DFT (PBE) run on LaCoO3 (space group R-3c) finished: calculated VBM–CBM gap = 0.0 eV [expt.: band gap 0.8 eV (perovskite, approximate value)]
PBE+D3(BJ) run on ordered W0.5Mo0.5S1.75Se0.25 (space group Pm) finished: cell length a = 5.484 Å, b-axis length = 3.169 Å, c lattice constant = 12.21 Å, volumetric mass density = 6.750 g/cc, mean nearest-neighbour distance = 2.411 Å, conventional unit-cell parameter β = 90.04 °
DFT (PBEsol) run on TaErO4 (space group I-4m2) finished: formation energy = -3.1 eV per atom
HSE06@PBE run on InCl (space group Cmcm) finished: calculated VBM–CBM gap = 1.6 eV